First-principles data

Task: estimate the GGA-PBEsol result for Ta₂O₅ (Pbam) (remark: doubtful: it includes the strain energy of another functional's geometry).
Answer: energy difference ΔE with respect to the I4/mmm phase -54.16 meV per atom

Task: estimate the SevenNet-l3i5 (machine-learned potential) result for Nb₂O₅ (P2/m).
Answer: energy difference ΔE with respect to the I4/mmm phase -83.78 meV per atom

Task: estimate the non-SCC DFTB (tight binding) result for fluorite SiO₂.
Answer: energy difference ΔE with respect to the I4/mmm phase 1575 meV per atom